First-principles data

Within r²SCAN+rVV10, the reaction Si-O-H* + SiH(NMe2)3 → Si-O-SiH(NMe2)2* + HNMe2 (next cycle's ligand exchange; following O-H* + SiCl4 → O-SiCl3* + HCl and then O-SiCl3* + H2O → O-SiCl2(OH)* + HCl and then O-SiCl2(OH)* + H2O → O-SiCl(OH)2* + HCl and then O-SiCl(OH)2* + H2O → O-Si(OH)3* + HCl; the grafted Si is bonded to one O of the surface) on SiO2(101) (α-cristobalite, 4.9 single silanols/nm²) (1.63 nm² cell) is found to have a Si–O interatomic distance for the new bond in the product structure of 1.66 Å.